Relaxed structures from a DFT study of these cases:
- a Zn vacancy with added H near the interface of amorphous Al2O3 on ZnO(11-20)
- a Zn vacancy near the interface of amorphous Al2O3 on ZnO(11-20)

They can include metastable forms and reference structures, such as a clean host or a free molecule. Learned potentials proposed many of the starting structures, and made any amorphous part.

A periodic cell (Al50HO139Zn63, charge +1), relaxed in HSE06:
253
Lattice="11.2082 0 0 0 10.4233 0 0 0 24.4161" pbc="T T T"
Zn 7.529 2.702 0.231
O 3.947 7.161 0.5
O 9.655 1.735 0.569
Zn 3.831 5.154 0.597
O 7.548 10.038 0.591
Zn 9.543 10.201 0.574
O 1.857 4.63 0.738
O 7.55 4.595 0.717
O 3.772 2.083 0.83
Zn 1.847 2.619 0.766
O 9.466 7.287 0.815
Zn 1.996 7.916 0.76
Zn 7.623 7.921 0.802
O 2.003 9.811 0.831
Zn 3.746 0.074 0.902
Zn 9.306 5.247 0.896
O 6.698 2.079 2.211
Zn 10.33 2.525 2.24
Zn 4.823 7.805 2.247
Zn 6.719 0.13 2.297
O 4.715 4.654 2.283
Zn 6.63 5.199 2.255
O 6.677 7.204 2.349
O 4.862 9.797 2.331
O 10.37 9.777 2.343
Zn 1.02 10.412 2.349
O 1.027 1.977 2.378
Zn 4.86 2.685 2.385
O 10.392 4.527 2.353
Zn 1.02 5.23 2.449
O 1.116 7.186 2.422
Zn 10.467 7.818 2.41
O 9.461 1.965 3.921
Zn 7.598 2.626 3.858
O 7.571 4.599 3.928
Zn 3.854 5.247 3.938
O 3.904 7.229 3.918
O 7.583 9.797 3.924
Zn 3.897 10.411 3.921
O 3.891 1.973 3.962
Zn 2.008 2.581 3.968
O 2.007 4.563 3.995
Zn 9.446 5.17 3.975
O 9.479 7.156 3.987
Zn 2.032 7.848 4.009
Zn 7.611 7.807 3.962
O 2.015 9.823 4.007
Zn 9.451 10.411 3.951
O 6.686 1.966 5.522
Zn 10.399 2.57 5.54
O 1.076 1.955 5.599
Zn 4.842 2.641 5.553
O 4.794 4.61 5.555
O 10.417 4.55 5.58
Zn 1.066 5.194 5.601
Zn 6.683 5.197 5.556
O 1.093 7.178 5.619
O 6.695 7.18 5.6
Zn 4.835 7.786 5.566
Zn 10.414 7.776 5.595
O 4.83 9.777 5.583
O 10.369 9.762 5.597
Zn 1.004 10.404 5.577
Zn 6.71 10.415 5.574
Zn 3.707 0.094 6.911
O 7.629 4.517 7.145
O 9.489 1.905 7.17
O 3.895 1.963 7.182
Zn 7.622 2.539 7.155
Zn 2.009 2.624 7.194
O 2.024 4.586 7.217
Zn 3.896 5.215 7.205
Zn 9.487 5.155 7.209
O 9.49 7.141 7.218
O 3.933 7.228 7.242
Zn 2.035 7.756 7.236
Zn 7.619 7.764 7.23
O 2.005 9.749 7.203
O 7.565 9.749 7.235
Zn 9.461 10.352 7.254
O 1.104 1.919 8.803
O 6.712 1.855 8.785
Zn 4.869 2.536 8.812
Zn 10.426 2.522 8.776
O 4.858 4.546 8.755
O 10.419 4.494 8.817
Zn 1.067 5.148 8.849
Zn 6.717 5.127 8.77
Zn 10.434 7.745 8.824
Zn 1.089 10.384 8.809
O 1.098 7.138 8.853
O 6.748 7.104 8.88
Zn 4.85 7.621 8.931
O 10.464 9.725 8.857
Zn 6.761 10.316 8.943
O 5.039 9.515 9.654
O 7.652 4.462 10.345
O 9.535 1.831 10.399
Zn 7.663 2.489 10.381
Zn 2.061 2.566 10.377
O 3.882 6.878 10.439
O 9.575 7.048 10.444
O 2.024 9.634 10.421
O 7.793 9.649 10.438
O 3.945 2.387 10.461
O 1.922 4.569 10.494
Zn 3.9 4.843 10.474
Zn 9.523 5.058 10.488
Zn 2.086 7.58 10.463
Zn 7.704 7.695 10.489
H 2.955 9.902 10.491
Zn 9.607 10.267 10.572
O 5.022 9.498 11.128
O 1.201 1.779 12.01
Zn 10.528 2.394 11.96
Zn 6.796 5.059 12.033
Zn 4.848 7.63 11.964
O 6.773 1.779 12.057
Zn 4.862 2.416 12.139
O 10.504 4.351 12.094
Zn 10.445 7.608 12.107
Zn 6.711 10.177 12.052
O 4.928 4.51 12.181
Zn 1.116 5.152 12.234
O 6.733 7.061 12.244
O 10.524 9.591 12.234
Zn 1.19 10.223 12.223
O 1.22 7.203 12.262
O 8.022 4.095 13.138
O 9.212 6.507 13.233
O 8.014 9.285 13.244
O 2.745 9.431 13.19
O 2.465 4.222 13.347
O 9.328 1.52 13.421
O 3.588 1.663 13.447
Al 7.76 2.414 13.421
Al 2.062 2.504 13.427
O 3.786 6.801 13.423
Al 4.011 5.036 13.65
Al 7.84 7.563 13.583
Al 2.335 7.774 13.573
Al 9.654 4.818 13.66
Al 9.591 9.95 13.914
Al 3.743 0.085 14.19
O 5.432 10.089 14.29
O 0.64 2.859 14.371
O 0.233 5.535 14.355
O 11.164 0.275 14.598
O 6.792 1.98 14.81
Al 10.426 1.964 14.838
O 9.98 8.355 14.824
O 4.894 4.171 14.895
O 9.553 3.684 15.071
Al 11.177 7.066 15.148
O 1.402 8.135 15.083
Al 6.772 0.228 15.296
O 7.529 7.354 15.338
Al 1.3 4.317 15.358
O 8.559 10.386 15.509
O 2.619 0.268 15.652
O 2.774 5.536 15.675
Al 1.017 9.844 15.707
Al 6.163 3.213 15.939
O 2.447 3.013 16.056
O 6.86 4.866 16.248
Al 3.783 4.129 16.316
O 4.978 7.708 16.321
Al 9 7.824 16.258
Al 6.329 6.543 16.428
O 10.163 1.815 16.593
O 10.316 6.681 16.63
Al 9.957 3.567 16.792
Al 3.182 1.556 16.944
O 4.694 2.645 16.941
O 0.318 4.397 16.874
O 6.309 0.044 16.989
Al 3.451 6.726 16.973
Al 9.463 0.197 17.076
O 11.142 9.756 17.192
O 7.29 2.746 17.329
O 4.533 5.36 17.497
Al 5.028 9.115 17.632
O 1.737 6.797 17.709
O 8.755 8.805 17.678
O 3.93 0.061 17.861
Al 7.416 4.57 17.908
Al 0.177 5.908 17.981
O 7.209 6.6 17.995
O 9.179 4.435 18.144
Al 7.006 1.244 18.176
O 3.871 7.892 18.396
O 2.14 1.566 18.474
O 8.663 0.742 18.591
Al 11.103 9.029 18.846
O 2.787 4.131 18.91
Al 7.612 8.1 18.859
Al 1.322 3.045 19.125
Al 4.505 4.497 19.066
O 10.695 7.307 19.117
Al 2.354 7.634 19.136
O 6.163 9.12 19.114
Al 2.834 0.11 19.219
O 6.26 4.168 19.224
O 10.859 2.388 19.343
O 1.632 9.225 19.297
O 0.387 4.745 19.397
Al 9.968 3.949 19.731
O 6.289 1.469 19.879
Al 9.68 1.263 20.067
O 10.385 9.954 20.17
O 8.649 2.775 20.3
Al 5.74 10.259 20.431
Al 6.976 3.123 20.493
O 2.187 6.63 20.482
O 8.161 7.737 20.483
Al 9.803 6.96 20.635
Al 2.333 4.795 20.689
O 3.936 10.289 20.651
O 4.197 4.727 20.803
O 1.747 3.041 20.896
O 9.476 5.233 20.885
O 6.885 4.36 21.791
O 11.037 7.639 21.752
O 6.646 9.648 21.819
Al 10.878 9.924 21.937
O 1.391 0.142 22.007
O 10.144 1.17 21.951
Al 5.303 5.066 22.109
O 5.47 6.827 22.137
Al 1.609 7.101 22.128
Al 7.106 7.778 22.096
Al 1.644 1.942 22.205
Al 3.15 10.1 22.325
O 1.837 5.284 22.371
Al 8.656 4.935 22.474
O 2.946 8.266 22.52
O 3.304 1.557 22.71
O 8.482 6.781 22.758
O 8.803 3.309 23.102
Al 10.122 2.255 23.356
Al 4.586 7.912 23.389
O 10.16 9.224 23.42
O 0.677 2.707 23.505
O 4.64 4.154 23.499
Al 10.22 7.367 23.531
O 6.125 1.559 23.627
O 10.312 5.331 23.576
O 4.522 9.798 23.564
Al 6.364 10.15 23.591
Al 4.556 2.379 23.66
Al 0.849 5.132 23.773
O 6.397 8.242 23.781
O 0.875 7.01 23.898

A periodic cell (Al50HO139Zn63, net moment 1 μB), relaxed in HSE06:
253
Lattice="11.2082 0 0 0 10.4233 0 0 0 24.4161" pbc="T T T"
Zn 7.542 2.703 0.252
O 3.951 7.166 0.501
O 9.657 1.744 0.572
Zn 3.838 5.161 0.609
O 7.555 10.048 0.587
Zn 9.548 10.209 0.583
O 1.865 4.635 0.739
O 7.558 4.612 0.697
O 3.782 2.086 0.829
Zn 1.861 2.626 0.771
O 9.473 7.296 0.819
Zn 2.004 7.925 0.769
Zn 7.629 7.935 0.812
O 2.005 9.823 0.797
Zn 3.751 0.077 0.928
Zn 9.311 5.261 0.915
O 6.719 2.085 2.191
Zn 10.344 2.527 2.247
Zn 6.725 0.131 2.303
O 4.731 4.651 2.277
Zn 6.642 5.2 2.252
O 6.686 7.204 2.345
Zn 4.832 7.812 2.262
O 4.871 9.802 2.337
O 10.383 9.78 2.332
Zn 1.036 10.409 2.341
O 1.037 1.977 2.37
Zn 4.877 2.682 2.39
O 10.403 4.53 2.352
O 1.123 7.187 2.415
Zn 10.477 7.825 2.42
Zn 1.031 5.232 2.459
O 3.903 1.966 3.939
O 9.473 1.962 3.915
Zn 7.61 2.619 3.859
O 7.584 4.595 3.915
O 3.913 7.206 3.904
O 7.611 9.79 3.899
Zn 2.028 2.573 3.965
O 2.021 4.556 3.988
Zn 3.876 5.227 3.951
Zn 9.456 5.17 3.985
O 9.489 7.154 3.985
Zn 2.049 7.833 4.014
Zn 7.617 7.803 3.97
O 2.03 9.803 3.966
Zn 3.909 10.403 3.978
Zn 9.478 10.406 3.959
O 6.709 1.946 5.504
Zn 10.427 2.559 5.534
O 4.813 4.55 5.54
O 1.091 1.944 5.578
Zn 4.839 2.565 5.574
O 10.429 4.541 5.576
Zn 1.085 5.174 5.61
Zn 6.681 5.178 5.552
O 1.098 7.155 5.607
O 6.699 7.16 5.59
Zn 4.835 7.796 5.567
Zn 10.433 7.778 5.595
O 4.834 9.769 5.577
O 10.434 9.76 5.572
Zn 1.098 10.39 5.582
Zn 6.703 10.386 5.555
Zn 7.64 2.53 7.138
O 7.642 4.512 7.138
O 3.914 1.909 7.178
O 9.517 1.907 7.162
Zn 2.063 2.553 7.176
O 2.028 4.528 7.211
Zn 9.498 5.144 7.206
Zn 3.904 5.158 7.187
O 3.906 7.131 7.172
O 9.508 7.127 7.21
Zn 2.051 7.759 7.221
Zn 7.629 7.759 7.22
O 2.046 9.739 7.188
O 7.656 9.732 7.154
Zn 9.505 10.352 7.215
Zn 3.947 10.341 7.276
Zn 1.092 10.388 8.735
O 1.113 1.914 8.803
O 6.742 1.867 8.763
Zn 4.877 2.5 8.795
Zn 10.439 2.519 8.773
O 4.865 4.52 8.755
O 10.431 4.492 8.824
Zn 1.092 5.12 8.833
Zn 6.711 5.129 8.758
O 1.114 7.112 8.848
Zn 4.843 7.731 8.826
Zn 10.451 7.727 8.815
O 4.875 9.662 8.809
O 10.468 9.712 8.848
Zn 6.692 10.296 8.807
O 6.74 7.1 8.861
O 7.657 4.46 10.339
O 9.538 1.821 10.394
Zn 7.662 2.48 10.361
Zn 2.098 2.552 10.364
O 3.943 6.952 10.413
O 9.56 7.058 10.438
Zn 2.13 7.562 10.447
O 1.733 9.546 10.428
O 7.726 9.659 10.367
O 3.969 2.343 10.456
O 1.963 4.572 10.49
Zn 3.934 4.902 10.45
Zn 9.52 5.066 10.479
Zn 7.675 7.701 10.468
Zn 9.56 10.253 10.532
H 4.802 9.714 10.674
O 5.011 9.551 11.615
Zn 10.521 2.395 11.947
O 1.199 1.794 12.008
Zn 6.797 5.05 12.02
Zn 4.861 7.66 12.021
O 6.791 1.804 12.066
Zn 4.862 2.386 12.129
O 10.509 4.355 12.092
Zn 10.448 7.617 12.086
Zn 6.766 10.2 12.05
O 4.923 4.51 12.172
Zn 1.126 5.144 12.211
O 10.474 9.6 12.233
O 6.754 7.038 12.252
O 1.216 7.186 12.255
Zn 1.139 10.247 12.257
O 8.027 4.116 13.153
O 2.652 9.45 13.239
O 9.244 6.523 13.258
O 8.007 9.283 13.256
O 9.323 1.532 13.43
Al 7.762 2.435 13.434
Al 2.06 2.508 13.425
O 2.458 4.228 13.364
O 3.762 6.796 13.434
O 3.584 1.669 13.46
Al 4.014 5.033 13.638
Al 7.846 7.556 13.585
Al 2.309 7.771 13.577
Al 9.666 4.824 13.662
Al 9.57 9.956 13.922
Al 3.72 0.081 14.197
O 0.645 2.854 14.384
O 0.23 5.527 14.369
O 5.367 10.094 14.489
O 11.147 0.274 14.599
O 6.794 1.997 14.825
Al 10.425 1.967 14.842
O 4.891 4.189 14.904
O 9.968 8.372 14.851
O 9.557 3.689 15.079
Al 11.149 7.062 15.144
O 1.38 8.118 15.099
O 7.529 7.348 15.344
Al 6.751 0.257 15.358
Al 1.302 4.321 15.366
O 8.543 10.398 15.526
O 2.584 0.282 15.671
O 2.764 5.541 15.704
Al 1.003 9.836 15.704
Al 6.159 3.223 15.951
O 2.446 3.022 16.076
Al 3.78 4.14 16.325
O 6.86 4.869 16.262
O 4.983 7.706 16.343
Al 8.99 7.828 16.272
Al 6.329 6.545 16.437
O 10.161 1.819 16.601
O 10.304 6.679 16.638
Al 9.958 3.572 16.798
Al 3.175 1.557 16.943
O 0.318 4.398 16.888
O 4.693 2.656 16.953
Al 3.448 6.732 16.986
O 6.335 0.063 17.06
Al 9.459 0.202 17.084
O 11.132 9.76 17.2
O 7.294 2.758 17.347
O 4.535 5.367 17.513
Al 5.03 9.126 17.638
O 1.732 6.804 17.727
O 8.746 8.809 17.693
O 3.929 0.068 17.865
Al 7.419 4.577 17.922
Al 0.173 5.913 17.986
O 7.212 6.598 18.007
Al 7.025 1.267 18.212
O 9.183 4.441 18.155
O 3.863 7.906 18.404
O 2.143 1.573 18.486
O 8.679 0.751 18.61
O 2.788 4.139 18.922
Al 7.605 8.101 18.871
Al 11.1 9.034 18.852
Al 1.325 3.053 19.131
Al 4.507 4.499 19.075
O 10.691 7.313 19.126
Al 2.35 7.643 19.146
O 6.151 9.104 19.139
Al 2.836 0.115 19.224
O 6.263 4.171 19.241
O 1.628 9.234 19.307
O 10.864 2.397 19.355
O 0.389 4.755 19.409
Al 9.971 3.958 19.742
O 6.297 1.476 19.907
Al 9.69 1.271 20.08
O 10.389 9.958 20.18
O 8.652 2.782 20.307
Al 5.739 10.26 20.443
Al 6.981 3.133 20.517
O 2.191 6.639 20.492
O 8.162 7.741 20.492
Al 9.802 6.966 20.647
Al 2.332 4.804 20.695
O 3.936 10.295 20.659
O 4.198 4.736 20.811
O 1.75 3.048 20.903
O 9.477 5.239 20.898
O 6.888 4.373 21.805
O 11.042 7.646 21.759
O 6.652 9.652 21.827
Al 10.884 9.929 21.945
O 1.395 0.149 22.012
O 10.15 1.176 21.957
Al 5.303 5.075 22.119
O 5.472 6.835 22.142
Al 1.612 7.108 22.138
Al 7.109 7.785 22.106
Al 1.65 1.95 22.212
Al 3.152 10.108 22.339
O 1.835 5.29 22.376
Al 8.663 4.944 22.495
O 2.949 8.273 22.524
O 3.309 1.565 22.711
O 8.49 6.792 22.764
O 8.808 3.309 23.098
Al 10.127 2.262 23.363
Al 4.59 7.921 23.399
O 10.164 9.232 23.424
O 0.681 2.713 23.509
O 4.64 4.159 23.502
Al 10.226 7.377 23.541
O 6.132 1.567 23.618
O 10.315 5.336 23.584
O 4.527 9.805 23.568
Al 6.368 10.159 23.597
Al 4.562 2.384 23.663
Al 0.852 5.14 23.782
O 6.401 8.247 23.788
O 0.879 7.018 23.903

A periodic cell (Al50HO139Zn63, net moment 1 μB), relaxed in HSE06:
253
Lattice="11.2082 0 0 0 10.4233 0 0 0 24.4161" pbc="T T T"
Zn 7.551 2.695 0.245
O 3.958 7.161 0.495
O 9.664 1.738 0.564
Zn 3.847 5.156 0.601
O 7.558 10.042 0.584
Zn 9.552 10.202 0.575
O 1.871 4.63 0.732
O 7.564 4.601 0.7
O 3.787 2.081 0.816
Zn 1.865 2.62 0.762
O 9.48 7.29 0.814
Zn 2.009 7.921 0.764
Zn 7.635 7.93 0.812
O 2.006 9.818 0.794
Zn 3.752 0.072 0.911
Zn 9.316 5.256 0.907
O 6.716 2.084 2.185
Zn 10.344 2.528 2.241
Zn 6.643 5.2 2.249
Zn 6.721 0.131 2.298
O 4.729 4.653 2.278
O 6.686 7.205 2.344
Zn 4.831 7.813 2.263
O 4.867 9.803 2.329
O 10.379 9.781 2.33
Zn 1.032 10.411 2.333
O 1.037 1.979 2.362
Zn 4.874 2.683 2.381
O 10.403 4.532 2.352
O 1.124 7.188 2.411
Zn 10.477 7.825 2.418
Zn 1.033 5.233 2.451
O 3.897 1.977 3.931
O 9.467 1.971 3.908
Zn 7.603 2.626 3.854
O 7.578 4.602 3.919
O 3.909 7.215 3.909
O 7.6 9.799 3.901
Zn 2.021 2.582 3.961
O 2.016 4.565 3.989
Zn 3.872 5.236 3.952
Zn 9.451 5.177 3.98
O 9.482 7.162 3.983
Zn 2.043 7.841 4.013
Zn 7.61 7.812 3.97
O 2.018 9.812 3.963
Zn 3.898 10.411 3.964
Zn 9.467 10.414 3.952
O 6.697 1.96 5.498
Zn 10.413 2.574 5.53
O 1.077 1.961 5.572
Zn 4.828 2.585 5.566
O 4.804 4.572 5.553
O 10.418 4.556 5.578
Zn 1.075 5.188 5.608
Zn 6.674 5.197 5.551
O 1.089 7.17 5.609
O 6.689 7.178 5.592
Zn 4.821 7.809 5.581
Zn 10.422 7.792 5.593
O 4.817 9.782 5.567
O 10.411 9.774 5.573
Zn 1.075 10.405 5.573
Zn 6.687 10.398 5.557
Zn 7.624 2.55 7.131
O 7.625 4.534 7.147
O 3.896 1.949 7.168
O 9.501 1.929 7.16
Zn 2.039 2.574 7.176
O 2.014 4.552 7.214
Zn 3.891 5.176 7.2
Zn 9.486 5.162 7.208
O 9.495 7.145 7.21
O 3.897 7.15 7.199
Zn 2.042 7.785 7.222
Zn 7.616 7.786 7.222
O 2.013 9.762 7.178
O 7.626 9.759 7.174
Zn 3.911 10.379 7.247
Zn 9.48 10.372 7.215
Zn 1.061 10.404 8.741
O 1.096 1.943 8.807
O 6.721 1.908 8.759
Zn 4.841 2.524 8.807
Zn 10.428 2.538 8.771
O 10.429 4.516 8.827
O 4.826 4.554 8.805
Zn 1.089 5.151 8.841
Zn 6.683 5.152 8.757
Zn 10.447 7.75 8.808
Zn 4.832 7.805 8.844
O 4.818 9.715 8.788
Zn 6.62 10.341 8.808
O 1.116 7.145 8.866
O 6.712 7.124 8.857
O 10.433 9.731 8.851
Zn 7.652 2.524 10.345
O 7.636 4.501 10.344
H 2.91 10.023 10.342
O 9.515 1.832 10.389
O 3.95 2.163 10.438
Zn 2.115 2.583 10.358
O 9.53 7.08 10.42
Zn 2.125 7.654 10.447
O 1.999 9.688 10.372
O 7.634 9.671 10.393
O 2.004 4.6 10.483
Zn 3.936 5.074 10.476
Zn 9.506 5.086 10.474
O 3.987 7.114 10.513
Zn 7.649 7.697 10.463
Zn 9.503 10.265 10.514
Zn 10.526 2.396 11.936
O 1.201 1.809 11.998
O 6.791 1.841 12.046
Zn 6.78 5.076 12.034
Zn 6.787 10.254 12.047
Zn 4.849 2.427 12.083
O 10.5 4.358 12.075
Zn 10.434 7.614 12.065
O 4.897 4.534 12.16
Zn 1.126 5.126 12.199
O 1.186 7.172 12.211
Zn 4.868 7.758 12.163
O 10.456 9.602 12.197
Zn 1.115 10.258 12.15
O 6.743 7.075 12.268
O 5.003 9.699 12.535
O 8.014 4.129 13.155
O 9.232 6.521 13.233
O 2.533 9.422 13.197
O 8 9.314 13.295
O 9.323 1.533 13.419
O 3.613 1.652 13.421
Al 7.767 2.442 13.419
Al 2.075 2.47 13.446
O 2.449 4.205 13.371
O 3.714 6.787 13.453
Al 9.663 4.824 13.65
Al 7.859 7.575 13.597
Al 2.248 7.745 13.555
Al 3.992 5.03 13.657
Al 9.593 9.951 13.915
Al 3.792 10.417 13.977
O 0.232 5.525 14.348
O 0.636 2.846 14.365
O 11.149 0.265 14.587
O 5.355 10.006 14.68
O 6.802 1.957 14.802
Al 10.427 1.957 14.832
O 9.961 8.351 14.835
O 4.911 4.172 14.886
O 9.557 3.686 15.067
Al 11.145 7.047 15.143
O 1.371 8.09 15.095
Al 1.321 4.307 15.33
O 7.54 7.341 15.35
Al 6.833 0.244 15.384
O 8.599 10.402 15.542
O 2.622 0.255 15.582
O 2.789 5.511 15.689
Al 1.046 9.831 15.659
Al 6.172 3.196 15.935
O 2.465 2.99 16.016
O 6.883 4.841 16.25
Al 3.796 4.103 16.311
O 5.001 7.667 16.333
Al 9.002 7.818 16.278
Al 6.347 6.513 16.433
O 10.196 1.826 16.596
O 10.31 6.661 16.636
Al 9.987 3.576 16.779
Al 3.196 1.502 16.861
O 4.707 2.617 16.915
O 0.348 4.396 16.862
Al 3.472 6.702 16.974
O 6.376 0.041 17.067
Al 9.518 0.206 17.088
O 11.17 9.749 17.181
O 7.31 2.731 17.329
O 4.56 5.332 17.495
Al 5.05 9.092 17.62
O 1.759 6.786 17.711
O 8.775 8.794 17.701
O 3.941 0.026 17.818
Al 7.441 4.546 17.909
Al 0.202 5.899 17.975
O 7.234 6.576 17.999
O 9.206 4.419 18.144
Al 7.06 1.249 18.214
O 2.169 1.553 18.434
O 3.896 7.868 18.4
O 8.716 0.743 18.605
Al 11.129 9.021 18.835
O 2.811 4.118 18.901
Al 7.624 8.081 18.866
Al 1.358 3.022 19.109
Al 4.527 4.482 19.066
O 10.723 7.298 19.115
Al 2.376 7.627 19.132
O 6.168 9.081 19.13
Al 2.861 0.102 19.184
O 6.283 4.144 19.229
O 1.657 9.218 19.289
O 10.894 2.379 19.353
O 0.418 4.736 19.393
Al 10 3.942 19.731
O 6.326 1.456 19.901
Al 9.718 1.256 20.079
O 10.419 9.943 20.168
O 8.677 2.77 20.3
Al 5.758 10.241 20.43
Al 7.005 3.116 20.512
O 2.202 6.624 20.478
O 8.183 7.725 20.486
Al 9.827 6.956 20.632
O 3.954 10.287 20.633
Al 2.34 4.789 20.675
O 4.212 4.726 20.798
O 1.778 3.025 20.883
O 9.506 5.228 20.887
O 6.904 4.363 21.793
O 11.057 7.644 21.75
O 6.666 9.638 21.819
Al 10.902 9.908 21.936
O 1.411 0.135 22.004
O 10.162 1.156 21.951
Al 5.317 5.064 22.107
O 5.487 6.823 22.136
Al 1.627 7.096 22.124
Al 7.124 7.772 22.101
Al 1.667 1.934 22.199
Al 3.17 10.096 22.315
O 1.839 5.275 22.359
Al 8.682 4.935 22.481
O 2.966 8.26 22.506
O 3.328 1.552 22.695
O 8.502 6.778 22.759
O 8.823 3.301 23.088
Al 10.139 2.248 23.353
Al 4.603 7.91 23.39
O 10.174 9.221 23.42
O 0.695 2.697 23.494
O 4.651 4.152 23.493
Al 10.235 7.368 23.535
O 6.143 1.559 23.61
O 10.327 5.329 23.58
O 4.538 9.795 23.556
Al 6.377 10.149 23.589
Al 4.573 2.376 23.652
Al 0.864 5.135 23.772
O 6.413 8.237 23.781
O 0.893 7.01 23.891
